Within PBEsol, the (11-20) face of nickel cobalt silicide NiCo2Si6 (#164) (7.5-Å-thick slab) is found to have a surface energy σ of 1.87 J/m². the tetragonal GeO2(100) surface (11.1-Å-thick slab) was studied in PBE+D3 (remark: doubtful: it includes the strain energy of another functional's geometry), where its surface energy σ equals 1.09 J/m². Within PBEsol, the AlB2N2P(100) surface (#44) (6.4-Å-thick slab) is found to have a surface energy σ of 2.13 J/m². Within PET-OMat-S (machine-learned potential), the (100) face of scandium yttrium nitride Sc4YN5 (#12) (14.1-Å-thick slab) is found to have a surface energy σ of 2.68 J/m². Within MACE-MPA-0 (machine-learned potential), the (11-20) face of nickel hydride Ni2H (#166) (5.1-Å-thick slab) is found to have a surface energy σ of 2.64 J/m². the HfTiGe2Si2(100) surface (#5) (6.5-Å-thick slab) was studied in PET-OMat-S (machine-learned potential), where its surface energy σ equals 1.48 J/m². The (100) face of VIr3 intermetallic (#139) (5.7-Å-thick slab) was studied in r2SCAN (remark: doubtful: it includes the strain energy of another functional's geometry), where its surface energy σ equals 3.37 J/m². Within PBEsol, the L12 Ni3Mn(111) surface (4.0-Å-thick slab) is found to have a surface energy σ of 2.37 J/m². Within PBEsol+D3(BJ), the (010) surface of GeSiO4 (Cmmm) (6.1 Å film) (remark: doubtful: it includes the strain energy of another functional's geometry) is found to have a surface energy σ of 1.36 J/m². Within PET-OMAD-S (machine-learned potential), the (100) surface of HfTiO4 (C2/m) (10.0 Å film) is found to have a surface energy σ of 1.25 J/m². Within PBEsol, the (001) face of Ru2Pt intermetallic (#71) (12.2-Å-thick slab) is found to have a surface energy σ of 3.63 J/m². Within PBE, the wurtzite LiCl(10-10) surface (6.8-Å-thick slab) is found to have a surface energy σ of 0.19 J/m².